Computed values

With DFT-r2SCAN, we obtain for monoclinic Ni₃FeGe (C2/c) a Ge 4p orbital occupancy per atom of 3.3 and an occupied Ge 4p band center relative to the Fermi level of -4.94 eV. With r²SCAN+rVV10, we obtain for trigonal CdMgSrCl₆ (P3̄1c) an E_form of -2.17 eV atom⁻¹. With r²SCAN+rVV10, we obtain for triclinic Ga₂In₂HgCl₆ (P1̄) an avg. Bader vol. (Hg) of 35.8 Å³, an avg. Bader vol. (In) of 28.4 Å³, an avg. Bader vol. (Ga) of 15.3 Å³ and an avg. Bader vol. (Cl) of 30.9 Å³. Calculations on rhombohedral Nb₃MnCa₄N₈ (R3̄m) with r²SCAN + spin-orbit coupling yield a Mn orbital magnetic moment (spin quantization axis along b) of -0.010 μB, a Nb orbital magnetic moment (spin quantization axis along b) of -0.003 μB, a m_orb(Mn) for M ∥ [1 0.50 0.06] of -0.009 μB and a m_orb(Nb) for M ∥ [1 0.50 0.06] of -0.003 μB.